Relaxed structures from a DFT study of O substituting for N at the (10-12) twin boundary in WC-type TaN

They can include metastable forms and reference structures, such as a clean host or a free molecule. Learned potentials proposed many of the starting structures, and made any amorphous part.

A periodic cell (N87OTa88), relaxed in r2SCAN with the first 24 atoms held:
176
Lattice="5.873 5.8473 0 -5.873 5.8473 0 0 0 28.5803" pbc="T T T"
N 0 0.458 0.198
Ta -4.405 4.554 0.207
Ta -1.468 4.554 0.207
Ta 1.468 4.554 0.207
Ta 4.405 4.554 0.207
N -2.937 6.305 0.198
N 0 6.305 0.198
N 2.937 6.305 0.198
N -2.936 3.952 1.612
N 0 3.952 1.612
N 2.936 3.952 1.612
N 0 9.799 1.612
Ta 0 1.854 1.79
Ta -2.937 7.701 1.79
Ta 0 7.701 1.79
Ta 2.937 7.701 1.79
N -4.405 5.144 26.833
N -1.468 5.144 26.833
N 1.468 5.143 26.833
N 4.405 5.144 26.833
Ta -4.405 7.285 27.566
Ta -1.468 7.285 27.566
Ta 1.468 7.285 27.566
Ta 4.405 7.285 27.566
N -4.405 6.337 2.821
N -1.469 6.337 2.821
N 1.468 6.337 2.821
N 4.405 6.337 2.821
Ta -1.468 4.137 3.146
Ta 1.468 4.137 3.146
Ta -1.468 9.984 3.146
Ta 1.468 9.984 3.146
N 0 2.696 4.005
N -2.937 8.543 4.005
N 0 8.543 4.005
N 2.936 8.543 4.005
Ta 0 0.529 4.381
Ta -2.937 6.377 4.381
Ta 0 6.377 4.381
Ta 2.937 6.377 4.381
N -4.405 4.921 5.24
N -1.469 4.921 5.24
N 1.468 4.921 5.24
N 4.404 4.921 5.24
Ta -1.468 2.741 5.656
Ta 1.468 2.741 5.656
Ta -1.468 8.588 5.656
Ta 1.468 8.588 5.656
N 0 1.288 6.495
N -2.937 7.135 6.495
N 0 7.135 6.495
N 2.936 7.136 6.496
Ta -2.937 4.955 6.906
Ta 0 4.956 6.906
Ta 2.936 4.956 6.906
Ta -0.001 10.803 6.906
N -1.469 3.506 7.754
N 1.468 3.506 7.753
N -1.469 9.354 7.753
N 1.467 9.353 7.754
Ta -4.405 7.169 8.161
Ta -1.469 7.17 8.161
Ta 1.467 7.17 8.161
Ta 4.405 7.17 8.161
N -2.937 5.72 9.002
N 0.001 5.72 9.002
N 2.936 5.721 9.003
N -0.002 11.567 9.002
Ta -2.937 3.534 9.426
Ta 0.001 3.533 9.424
Ta 2.936 3.535 9.423
Ta -0.002 9.38 9.424
N -1.467 2.092 10.258
N 1.471 2.091 10.255
N -1.472 7.939 10.255
N 1.466 7.94 10.257
Ta -4.406 5.744 10.661
Ta -1.469 5.744 10.661
Ta 1.469 5.746 10.665
Ta 4.403 5.746 10.665
N -2.937 4.308 11.547
N 0.005 4.305 11.548
N 2.936 4.311 11.536
N -0.006 10.152 11.549
Ta 2.936 7.983 11.944
Ta 0.004 2.132 11.952
Ta -2.937 7.983 11.953
Ta -0.005 7.979 11.952
N -1.469 6.55 12.539
N -4.405 6.55 12.539
N 1.48 6.546 12.565
N 4.392 6.546 12.565
Ta -4.428 4.412 13.282
Ta -1.447 4.412 13.282
Ta 1.462 4.405 13.266
Ta 4.409 4.405 13.266
Ta -1.437 1.43 14.473
N -2.937 5.391 14.488
N 0.01 5.414 14.502
O 2.936 5.418 14.538
Ta -4.401 7.137 14.495
Ta -1.473 7.137 14.495
Ta 1.436 7.277 14.473
N -0.011 11.262 14.502
N 0.007 1.912 15.908
N -2.937 7.74 15.907
N 2.936 7.747 15.889
N -0.008 7.759 15.908
Ta -2.937 4.005 16.082
Ta 0.006 4.01 16.085
Ta 2.936 3.978 16.108
Ta -0.007 9.857 16.085
N -4.407 5.364 17.113
N -1.468 5.364 17.113
N 1.471 5.356 17.116
N 4.401 5.356 17.116
Ta -1.472 1.71 17.429
Ta 1.466 1.716 17.438
Ta -1.468 7.564 17.438
Ta 1.47 7.557 17.429
N -2.937 3.153 18.294
N -0.003 3.155 18.298
N 2.936 3.158 18.284
N 0.002 9.002 18.298
Ta -2.937 5.321 18.674
Ta 0 5.321 18.675
Ta 2.936 5.322 18.676
Ta -0.001 11.168 18.675
N -4.405 6.776 19.531
N -1.468 6.776 19.531
N 1.469 6.775 19.53
N 4.404 6.775 19.53
Ta -1.469 3.108 19.946
Ta 1.466 3.109 19.948
Ta -1.467 8.956 19.948
Ta 1.468 8.955 19.946
N -2.937 4.56 20.785
N 0 4.56 20.786
N 2.936 4.56 20.786
N 0 10.407 20.786
Ta 0 0.893 21.198
Ta -2.937 6.741 21.197
Ta 0 6.74 21.198
Ta 2.936 6.74 21.198
N -1.468 2.341 22.044
N 1.468 2.341 22.044
N -1.468 8.188 22.044
N 1.468 8.189 22.044
Ta -4.405 4.524 22.452
Ta -1.469 4.524 22.452
Ta 1.468 4.524 22.453
Ta 4.405 4.524 22.453
N 0 0.126 23.292
N -2.937 5.974 23.292
N 0 5.974 23.292
N 2.936 5.974 23.293
Ta 0 2.313 23.716
Ta -2.937 8.161 23.717
Ta 0 8.161 23.716
Ta 2.937 8.161 23.716
N -1.469 3.753 24.546
N 1.468 3.753 24.547
N -1.468 9.6 24.547
N 1.468 9.6 24.546
Ta -4.405 5.947 24.953
Ta -1.468 5.947 24.953
Ta 1.468 5.947 24.953
Ta 4.405 5.947 24.953
N 0 1.537 25.831
N -2.937 7.384 25.831
N 0 7.384 25.832
N 2.936 7.384 25.832
Ta -2.937 3.707 26.249
Ta 0 3.707 26.248
Ta 2.937 3.707 26.249
Ta 0 9.554 26.248

A periodic cell (N87OTa88), relaxed in r2SCAN with the first 24 atoms held:
176
Lattice="5.873 5.8473 0 -5.873 5.8473 0 0 0 28.5803" pbc="T T T"
N 0 0.458 0.198
Ta -4.405 4.554 0.207
Ta -1.468 4.554 0.207
Ta 1.468 4.554 0.207
Ta 4.405 4.554 0.207
N -2.937 6.305 0.198
N 0 6.305 0.198
N 2.937 6.305 0.198
N -2.936 3.952 1.612
N 0 3.952 1.612
N 2.936 3.952 1.612
N 0 9.799 1.612
Ta 0 1.854 1.79
Ta -2.937 7.701 1.79
Ta 0 7.701 1.79
Ta 2.937 7.701 1.79
N -4.405 5.144 26.833
N -1.468 5.144 26.833
N 1.468 5.143 26.833
N 4.405 5.144 26.833
Ta -4.405 7.285 27.566
Ta -1.468 7.285 27.566
Ta 1.468 7.285 27.566
Ta 4.405 7.285 27.566
N -4.405 6.336 2.821
N -1.469 6.336 2.82
N 1.468 6.336 2.82
N 4.405 6.336 2.821
Ta -1.468 4.135 3.146
Ta 1.468 4.135 3.146
Ta -1.468 9.983 3.146
Ta 1.468 9.983 3.146
N 0 2.694 4.004
N -2.937 8.541 4.004
N 0 8.541 4.004
N 2.936 8.541 4.004
Ta 0 0.527 4.38
Ta -2.936 6.375 4.38
Ta 0 6.375 4.38
Ta 2.937 6.375 4.38
N -4.405 4.918 5.239
N -1.469 4.918 5.239
N 1.468 4.918 5.239
N 4.404 4.918 5.239
Ta -1.468 2.738 5.655
Ta 1.468 2.738 5.655
Ta -1.468 8.585 5.655
Ta 1.468 8.585 5.655
N 0 1.285 6.494
N -2.937 7.132 6.494
N 0 7.132 6.494
N 2.936 7.132 6.494
Ta -2.937 4.952 6.905
Ta 0 4.952 6.905
Ta 2.936 4.952 6.905
Ta -0.001 10.799 6.905
N -1.469 3.502 7.752
N 1.468 3.502 7.752
N -1.469 9.349 7.753
N 1.467 9.349 7.752
Ta -4.405 7.166 8.16
Ta -1.469 7.166 8.16
Ta 1.468 7.166 8.16
Ta 4.404 7.166 8.16
N -2.937 5.715 9
N 0 5.715 9
N 2.936 5.715 9
N -0.001 11.562 9
Ta -2.937 3.528 9.423
Ta 0 3.528 9.423
Ta 2.936 3.528 9.425
Ta -0.001 9.375 9.425
N -1.469 2.087 10.254
N 1.47 2.087 10.255
N -1.469 7.935 10.256
N 1.466 7.934 10.255
Ta -4.405 5.739 10.66
Ta -1.469 5.739 10.659
Ta 1.468 5.739 10.66
Ta 4.404 5.739 10.661
N -2.937 4.301 11.538
N -0.001 4.301 11.538
N 2.936 4.303 11.544
N -0.001 10.151 11.544
Ta 0.002 2.129 11.952
Ta -2.936 7.978 11.959
Ta -0.002 7.978 11.959
Ta 2.933 7.977 11.952
N -4.405 6.538 12.541
N -1.469 6.538 12.539
N 1.467 6.538 12.541
N 4.404 6.542 12.54
Ta -4.403 4.4 13.273
Ta -1.469 4.393 13.27
Ta 1.465 4.4 13.273
Ta 4.404 4.401 13.279
N -2.937 5.384 14.494
N 0 5.384 14.494
N 2.937 5.387 14.501
Ta -4.409 7.129 14.494
Ta -1.469 7.114 14.496
Ta 1.471 7.128 14.494
Ta 4.404 7.178 14.47
N -0.002 11.235 14.501
N -0.008 1.886 15.904
N -2.942 7.727 15.899
N 0.004 7.727 15.899
N 2.943 7.733 15.904
Ta -2.935 3.989 16.082
Ta -0.003 3.989 16.082
Ta 2.905 3.961 16.064
Ta 0.03 9.808 16.064
N -4.419 5.358 17.11
N -1.469 5.36 17.109
N 1.482 5.358 17.11
O 4.404 5.373 17.107
Ta -1.469 1.735 17.444
Ta 1.462 1.71 17.435
Ta -1.469 7.56 17.432
Ta 1.474 7.557 17.435
N -2.932 3.155 18.294
N -0.006 3.155 18.294
N 2.939 3.165 18.283
N -0.003 9.012 18.283
Ta -2.938 5.322 18.671
Ta 0 5.322 18.671
Ta 2.922 5.321 18.693
Ta 0.013 11.169 18.693
N -4.406 6.769 19.53
N -1.468 6.778 19.527
N 1.469 6.769 19.53
N 4.404 6.772 19.528
Ta -1.469 3.111 19.95
Ta 1.466 3.11 19.946
Ta -1.469 8.959 19.943
Ta 1.469 8.958 19.946
N -2.937 4.561 20.785
N -0.001 4.561 20.785
N 2.933 4.561 20.782
N 0.002 10.408 20.782
Ta -0.001 0.895 21.2
Ta -2.936 6.742 21.197
Ta -0.001 6.742 21.197
Ta 2.936 6.743 21.2
N -1.468 2.342 22.044
N 1.468 2.343 22.042
N -1.468 8.191 22.041
N 1.468 8.19 22.042
Ta -4.404 4.526 22.453
Ta -1.469 4.527 22.453
Ta 1.467 4.526 22.453
Ta 4.405 4.526 22.453
N 0 0.128 23.291
N -2.937 5.976 23.291
N 0 5.976 23.291
N 2.936 5.975 23.291
Ta 0 2.315 23.717
Ta -2.937 8.162 23.716
Ta 0 8.162 23.716
Ta 2.937 8.162 23.717
N -1.469 3.754 24.546
N 1.468 3.754 24.545
N -1.468 9.601 24.545
N 1.468 9.601 24.545
Ta -4.405 5.948 24.954
Ta -1.468 5.949 24.954
Ta 1.468 5.948 24.954
Ta 4.405 5.948 24.954
N 0 1.537 25.83
N -2.937 7.385 25.83
N 0 7.385 25.83
N 2.936 7.385 25.831
Ta -2.937 3.708 26.248
Ta 0 3.708 26.248
Ta 2.937 3.708 26.248
Ta 0 9.555 26.248

A periodic cell (N87OTa88), relaxed in r2SCAN with the first 24 atoms held:
176
Lattice="5.873 5.8473 0 -5.873 5.8473 0 0 0 28.5803" pbc="T T T"
N 0 0.458 0.198
Ta -4.405 4.554 0.207
Ta -1.468 4.554 0.207
Ta 1.468 4.554 0.207
Ta 4.405 4.554 0.207
N -2.937 6.305 0.198
N 0 6.305 0.198
N 2.937 6.305 0.198
N -2.936 3.952 1.612
N 0 3.952 1.612
N 2.936 3.952 1.612
N 0 9.799 1.612
Ta 0 1.854 1.79
Ta -2.937 7.701 1.79
Ta 0 7.701 1.79
Ta 2.937 7.701 1.79
N -4.405 5.144 26.833
N -1.468 5.144 26.833
N 1.468 5.143 26.833
N 4.405 5.144 26.833
Ta -4.405 7.285 27.566
Ta -1.468 7.285 27.566
Ta 1.468 7.285 27.566
Ta 4.405 7.285 27.566
N -4.405 6.336 2.821
N -1.469 6.336 2.821
N 1.468 6.336 2.821
N 4.405 6.336 2.821
Ta -1.468 4.135 3.146
Ta 1.468 4.136 3.146
Ta -1.468 9.983 3.146
Ta 1.468 9.983 3.146
N 0 2.694 4.005
N -2.937 8.542 4.005
N 0 8.541 4.005
N 2.936 8.541 4.005
Ta 0 0.528 4.38
Ta -2.936 6.375 4.38
Ta 0 6.375 4.38
Ta 2.937 6.375 4.38
N -4.405 4.919 5.24
N -1.469 4.919 5.24
N 1.468 4.919 5.24
N 4.404 4.919 5.24
Ta -1.468 2.738 5.655
Ta 1.468 2.739 5.655
Ta -1.468 8.586 5.655
Ta 1.468 8.586 5.655
N 0 1.285 6.495
N -2.937 7.133 6.495
N 0 7.133 6.495
N 2.936 7.133 6.495
Ta -2.937 4.952 6.903
Ta -0.001 4.953 6.903
Ta 2.936 4.953 6.905
Ta 0 10.8 6.905
N -1.469 3.502 7.752
N 1.468 3.503 7.754
N -1.469 9.351 7.755
N 1.468 9.35 7.754
Ta -4.405 7.168 8.159
Ta -1.469 7.17 8.158
Ta 1.468 7.168 8.159
Ta 4.404 7.166 8.16
N -2.931 5.713 9
N -0.006 5.713 9
N 2.935 5.717 9.002
N 0.001 11.564 9.002
Ta -2.936 3.529 9.423
Ta -0.001 3.529 9.423
Ta 2.936 3.53 9.425
Ta 0 9.378 9.425
N -1.469 2.085 10.256
N 1.467 2.092 10.259
N -1.469 7.932 10.265
N 1.469 7.94 10.259
Ta -1.469 5.73 10.633
Ta -4.401 5.744 10.661
Ta 1.463 5.745 10.661
Ta 4.404 5.739 10.66
N -2.923 4.313 11.54
N -0.014 4.313 11.54
N 2.93 4.302 11.543
N 0.006 10.149 11.543
Ta 0 2.128 11.955
Ta -2.946 7.99 11.955
Ta 0.008 7.991 11.955
Ta 2.935 7.975 11.955
N -4.394 6.547 12.543
O -1.469 6.531 12.538
N 1.456 6.547 12.543
N 4.404 6.538 12.542
Ta -1.469 4.349 13.285
Ta -4.393 4.407 13.272
Ta 1.455 4.407 13.272
Ta 4.404 4.408 13.284
N -2.914 5.399 14.483
N -0.024 5.4 14.483
N 2.934 5.392 14.491
Ta -4.406 7.133 14.502
Ta 1.468 7.133 14.502
Ta 4.404 7.147 14.497
Ta -1.469 7.157 14.533
N 0.002 11.239 14.49
N 0.001 1.9 15.903
N -2.934 7.749 15.905
N -0.004 7.749 15.905
N 2.934 7.747 15.903
Ta -2.938 3.999 16.083
Ta 0 3.999 16.083
Ta 2.936 4.003 16.083
Ta -0.001 9.85 16.083
N -4.404 5.364 17.112
N -1.469 5.362 17.116
N 1.467 5.364 17.112
N 4.404 5.363 17.113
Ta -1.469 1.716 17.437
Ta 1.468 1.717 17.439
Ta -1.469 7.564 17.443
Ta 1.467 7.565 17.439
N -2.937 3.156 18.296
N 0 3.156 18.296
N 2.936 3.157 18.299
N 0 9.004 18.299
Ta -2.938 5.322 18.674
Ta 0 5.322 18.674
Ta 2.936 5.323 18.674
Ta -0.001 11.17 18.674
N -4.405 6.777 19.531
N -1.468 6.777 19.532
N 1.468 6.777 19.531
N 4.405 6.777 19.531
Ta -1.469 3.109 19.948
Ta 1.468 3.11 19.949
Ta 1.468 8.957 19.949
Ta -1.469 8.958 19.95
N -2.937 4.562 20.786
N 0 4.562 20.786
N 2.936 4.562 20.787
N 0 10.409 20.787
Ta 0 0.894 21.198
Ta -2.937 6.741 21.199
Ta 0 6.741 21.199
Ta 2.936 6.741 21.198
N -1.468 2.342 22.045
N 1.468 2.342 22.045
N -1.468 8.19 22.045
N 1.468 8.19 22.045
Ta -4.405 4.525 22.453
Ta -1.468 4.525 22.453
Ta 1.468 4.525 22.453
Ta 4.405 4.525 22.454
N 0 0.127 23.293
N -2.937 5.975 23.293
N 0 5.975 23.293
N 2.936 5.975 23.293
Ta 0 2.314 23.717
Ta -2.937 8.162 23.717
Ta 0 8.161 23.717
Ta 2.936 8.161 23.717
N -1.468 3.753 24.547
N 1.468 3.753 24.547
N -1.468 9.601 24.547
N 1.468 9.6 24.547
Ta -4.405 5.948 24.954
Ta -1.468 5.948 24.954
Ta 1.468 5.948 24.954
Ta 4.405 5.948 24.954
N 0 1.537 25.832
N -2.937 7.384 25.832
N 0 7.384 25.832
N 2.936 7.384 25.832
Ta -2.937 3.707 26.249
Ta 0 3.707 26.249
Ta 2.937 3.707 26.249
Ta 0 9.555 26.249

A periodic cell (N87OTa88), relaxed in r2SCAN with the first 24 atoms held:
176
Lattice="5.873 5.8473 0 -5.873 5.8473 0 0 0 28.5803" pbc="T T T"
N 0 0.458 0.198
Ta -4.405 4.554 0.207
Ta -1.468 4.554 0.207
Ta 1.468 4.554 0.207
Ta 4.405 4.554 0.207
N -2.937 6.305 0.198
N 0 6.305 0.198
N 2.937 6.305 0.198
N -2.936 3.952 1.612
N 0 3.952 1.612
N 2.936 3.952 1.612
N 0 9.799 1.612
Ta 0 1.854 1.79
Ta -2.937 7.701 1.79
Ta 0 7.701 1.79
Ta 2.937 7.701 1.79
N -4.405 5.144 26.833
N -1.468 5.144 26.833
N 1.468 5.143 26.833
N 4.405 5.144 26.833
Ta -4.405 7.285 27.566
Ta -1.468 7.285 27.566
Ta 1.468 7.285 27.566
Ta 4.405 7.285 27.566
N -4.405 6.335 2.82
N -1.468 6.335 2.82
N 1.468 6.335 2.82
N 4.405 6.335 2.82
Ta -1.468 4.134 3.146
Ta 1.468 4.135 3.146
Ta -1.468 9.982 3.146
Ta 1.468 9.982 3.146
N 0 2.693 4.004
N -2.937 8.54 4.004
N 0 8.54 4.004
N 2.936 8.54 4.004
Ta 0 0.526 4.38
Ta -2.936 6.373 4.38
Ta 0 6.373 4.38
Ta 2.937 6.373 4.38
N -4.405 4.917 5.239
N -1.469 4.917 5.239
N 1.468 4.917 5.239
N 4.404 4.917 5.239
Ta -1.468 2.736 5.655
Ta 1.468 2.736 5.655
Ta -1.468 8.583 5.655
Ta 1.468 8.583 5.655
N 0 1.283 6.494
N -2.937 7.13 6.494
N 0 7.13 6.494
N 2.936 7.13 6.494
Ta -2.937 4.95 6.904
Ta 0 4.949 6.905
Ta 2.936 4.95 6.905
Ta 0 10.797 6.905
N -1.469 3.499 7.752
N 1.468 3.5 7.752
N -1.469 9.347 7.752
N 1.468 9.347 7.752
Ta -4.405 7.164 8.16
Ta -1.469 7.164 8.159
Ta 1.468 7.163 8.16
Ta 4.404 7.163 8.16
N -2.937 5.712 9
N 0 5.712 9
N 2.936 5.712 9.001
N 0 11.559 9
Ta -2.937 3.524 9.423
Ta 0 3.524 9.423
Ta 2.936 3.525 9.424
Ta -0.001 9.372 9.423
N -1.468 2.084 10.256
N 1.468 2.084 10.257
N -1.469 7.932 10.257
N 1.467 7.931 10.256
Ta -4.406 5.735 10.656
Ta -1.468 5.735 10.656
Ta 1.467 5.736 10.659
Ta 4.405 5.736 10.659
N -2.937 4.299 11.535
N -0.003 4.297 11.537
N 2.936 4.298 11.537
N 0.003 10.144 11.537
Ta -0.003 2.127 11.962
Ta -2.937 7.979 11.963
Ta 0.002 7.974 11.962
Ta 2.936 7.974 11.955
N -4.408 6.533 12.536
N -1.466 6.533 12.536
N 1.472 6.534 12.541
N 4.4 6.534 12.541
Ta -4.405 4.395 13.267
Ta -1.47 4.395 13.267
Ta 1.47 4.399 13.272
Ta 4.401 4.399 13.272
N -2.937 5.404 14.503
N 0 5.391 14.49
N 2.936 5.393 14.509
Ta -4.43 7.092 14.475
Ta -1.444 7.092 14.474
Ta 1.467 7.135 14.495
Ta 4.404 7.135 14.495
N -0.001 11.238 14.49
N 0.005 1.896 15.898
O -2.937 7.739 15.9
N -0.007 7.743 15.898
N 2.936 7.748 15.899
Ta -2.937 3.997 16.084
Ta 0.005 3.994 16.081
Ta 2.936 4.023 16.094
Ta -0.006 9.841 16.081
N -4.404 5.379 17.104
N -1.47 5.379 17.104
N 1.472 5.365 17.107
N 4.4 5.365 17.107
Ta -1.469 1.719 17.435
Ta 1.468 7.566 17.435
Ta 1.452 1.72 17.457
Ta -1.454 7.567 17.457
N -2.937 3.162 18.292
N -0.001 3.155 18.294
N 2.936 3.154 18.286
N -0.001 9.002 18.294
Ta -2.937 5.329 18.672
Ta 0 5.327 18.671
Ta 2.936 5.326 18.674
Ta -0.002 11.175 18.671
N -4.409 6.782 19.529
N -1.465 6.782 19.529
N 1.469 6.781 19.531
N 4.404 6.781 19.531
Ta -1.47 3.114 19.946
Ta 1.468 3.115 19.949
Ta -1.469 8.962 19.949
Ta 1.468 8.962 19.946
N -2.937 4.566 20.784
N 0 4.565 20.784
N 2.936 4.564 20.785
N 0 10.413 20.784
Ta -0.002 0.897 21.198
Ta -2.937 6.745 21.198
Ta 0.001 6.745 21.198
Ta 2.936 6.745 21.197
N -1.469 2.346 22.043
N 1.468 2.345 22.044
N -1.468 8.192 22.044
N 1.468 8.193 22.043
Ta -4.405 4.528 22.452
Ta -1.469 4.528 22.452
Ta 1.468 4.528 22.453
Ta 4.404 4.528 22.453
N 0 0.13 23.292
N -2.937 5.977 23.291
N 0 5.977 23.292
N 2.936 5.977 23.292
Ta 0 2.316 23.716
Ta -2.937 8.164 23.717
Ta 0 8.164 23.716
Ta 2.936 8.164 23.716
N -1.469 3.755 24.546
N 1.468 3.755 24.546
N -1.468 9.602 24.546
N 1.468 9.603 24.546
Ta -4.405 5.949 24.954
Ta -1.468 5.949 24.954
Ta 1.468 5.949 24.954
Ta 4.405 5.949 24.954
N 0 1.538 25.831
N -2.937 7.385 25.831
N 0 7.385 25.831
N 2.936 7.385 25.831
Ta -2.937 3.708 26.248
Ta 0 3.708 26.248
Ta 2.937 3.708 26.249
Ta 0 9.555 26.248

A periodic cell (N87OTa88), relaxed in r2SCAN with the first 24 atoms held:
176
Lattice="5.873 5.8473 0 -5.873 5.8473 0 0 0 28.5803" pbc="T T T"
N 0 0.458 0.198
Ta -4.405 4.554 0.207
Ta -1.468 4.554 0.207
Ta 1.468 4.554 0.207
Ta 4.405 4.554 0.207
N -2.937 6.305 0.198
N 0 6.305 0.198
N 2.937 6.305 0.198
N -2.936 3.952 1.612
N 0 3.952 1.612
N 2.936 3.952 1.612
N 0 9.799 1.612
Ta 0 1.854 1.79
Ta -2.937 7.701 1.79
Ta 0 7.701 1.79
Ta 2.937 7.701 1.79
N -4.405 5.144 26.833
N -1.468 5.144 26.833
N 1.468 5.143 26.833
N 4.405 5.144 26.833
Ta -4.405 7.285 27.566
Ta -1.468 7.285 27.566
Ta 1.468 7.285 27.566
Ta 4.405 7.285 27.566
N -4.405 6.336 2.82
N -1.469 6.336 2.82
N 1.468 6.337 2.82
N 4.405 6.337 2.82
Ta -1.468 4.137 3.145
Ta 1.468 4.137 3.145
Ta -1.468 9.984 3.145
Ta 1.468 9.984 3.145
N 0 2.696 4.005
N -2.937 8.543 4.005
N 0 8.543 4.004
N 2.936 8.543 4.005
Ta 0 0.53 4.379
Ta -2.936 6.377 4.38
Ta 0 6.377 4.379
Ta 2.937 6.378 4.379
N -4.405 4.921 5.24
N -1.469 4.921 5.24
N 1.468 4.921 5.239
N 4.405 4.921 5.239
Ta -1.468 2.742 5.654
Ta 1.468 2.741 5.653
Ta -1.468 8.588 5.653
Ta 1.468 8.589 5.654
N 0.001 1.288 6.494
N -2.937 7.135 6.494
N -0.001 7.136 6.494
N 2.936 7.136 6.494
Ta -2.937 4.955 6.905
Ta -0.001 4.956 6.903
Ta 2.936 4.958 6.901
Ta 0 10.804 6.903
N -1.467 3.507 7.753
N 1.471 3.505 7.752
N -1.471 9.352 7.752
N 1.466 9.354 7.753
Ta -4.404 7.17 8.159
Ta -1.47 7.17 8.159
Ta 1.467 7.173 8.156
Ta 4.405 7.173 8.156
N -2.937 5.719 9.003
N -0.004 5.724 9.001
N 2.936 5.719 8.999
N 0.003 11.572 9.001
Ta -2.937 3.533 9.423
Ta 0.002 3.534 9.426
Ta 2.936 3.526 9.4
Ta -0.003 9.382 9.426
N -1.461 2.089 10.254
N 1.478 2.1 10.261
N -1.478 7.948 10.261
N 1.461 7.937 10.254
Ta 1.452 5.762 10.645
Ta 4.42 5.762 10.645
Ta -4.406 5.742 10.663
Ta -1.468 5.742 10.663
N -2.937 4.298 11.531
N 0.019 4.305 11.54
O 2.936 4.309 11.522
N -0.02 10.153 11.539
Ta 0.004 2.128 11.96
Ta -2.937 7.966 11.972
Ta -0.005 7.975 11.96
Ta 2.936 7.969 11.953
N -4.402 6.54 12.548
N -1.472 6.54 12.548
N 1.471 6.527 12.54
N 4.401 6.527 12.54
Ta -4.383 4.393 13.271
Ta -1.491 4.393 13.271
Ta 1.419 4.413 13.314
Ta -1.42 10.26 13.314
N -2.937 5.395 14.516
N 0.001 5.384 14.506
N 2.936 5.377 14.483
Ta -4.409 7.115 14.517
Ta -1.465 7.115 14.517
Ta 1.473 7.147 14.498
Ta 4.4 7.147 14.498
N -0.001 11.232 14.506
N 0.001 1.889 15.907
N -2.937 7.742 15.906
N -0.002 7.736 15.907
N 2.936 7.738 15.907
Ta -2.937 3.991 16.091
Ta -0.003 3.988 16.094
Ta 2.936 3.994 16.09
Ta 0.002 9.835 16.094
N -4.405 5.357 17.12
N -1.469 5.357 17.12
N 1.468 5.353 17.117
N 4.404 5.353 17.117
Ta -1.47 1.707 17.441
Ta 1.468 1.71 17.444
Ta -1.469 7.557 17.444
Ta 1.468 7.555 17.441
N -2.937 3.149 18.3
N -0.002 3.15 18.3
N 2.936 3.15 18.302
N 0.001 8.997 18.3
Ta -2.937 5.317 18.678
Ta 0 5.316 18.678
Ta 2.936 5.315 18.678
Ta -0.001 11.164 18.678
N -4.405 6.772 19.536
N -1.468 6.772 19.536
N 1.468 6.771 19.535
N 4.405 6.771 19.535
Ta -1.469 3.104 19.951
Ta 1.467 3.104 19.952
Ta -1.468 8.952 19.952
Ta 1.468 8.951 19.951
N -2.937 4.557 20.789
N 0 4.557 20.789
N 2.936 4.556 20.789
N 0 10.404 20.789
Ta 0 0.889 21.201
Ta -2.937 6.737 21.201
Ta 0 6.737 21.201
Ta 2.936 6.737 21.201
N -1.468 2.338 22.047
N 1.468 2.338 22.047
N -1.468 8.186 22.047
N 1.468 8.186 22.047
Ta -4.405 4.521 22.455
Ta -1.468 4.521 22.455
Ta 1.468 4.521 22.456
Ta 4.405 4.521 22.456
N 0 0.124 23.295
N -2.937 5.971 23.295
N 0 5.971 23.295
N 2.936 5.971 23.295
Ta 0 2.311 23.719
Ta -2.937 8.159 23.719
Ta 0 8.159 23.719
Ta 2.936 8.159 23.719
N -1.468 3.751 24.549
N 1.468 3.751 24.549
N -1.468 9.598 24.549
N 1.468 9.598 24.549
Ta -4.405 5.946 24.954
Ta -1.468 5.946 24.954
Ta 1.468 5.946 24.955
Ta 4.405 5.946 24.954
N 0 1.536 25.833
N -2.937 7.383 25.833
N 0 7.383 25.833
N 2.936 7.383 25.833
Ta -2.937 3.706 26.25
Ta 0 3.706 26.25
Ta 2.937 3.706 26.25
Ta 0 9.554 26.25
